First-principles data

| Crystal | Space group | Functional | Result |
|---|---|---|---|
| CaReH8 | Cm | r²SCAN | density 4.59 g/cm³; atomization energy per atom 3.02 eV atom⁻¹; DOS(E<sub>F</sub>) 0.084 per eV per atom |
| BiSn2Se3Br | Cm | r²SCAN+rVV10 | density 5.86 g/cm³; formation energy ΔE<sub>cp</sub> relative to the most competing phases 56 meV per atom; atomization energy per atom 3.21 eV atom⁻¹ |